First-principles data

DFT (r2SCAN) gives the 119Sn Mössbauer spectrum of Sr3Co4Sn4 [I-43m] an isomer shift against CaSnO3 or SnO2 (Sn) of 1.87 mm/s. r2SCAN+rVV10 predicts that InOCl [Pmmn] has a hole mass (along b) of 0.74 m_e, a hole mass (along a) of 2.9 m_e and a hole mass (along c) of 15 m_e.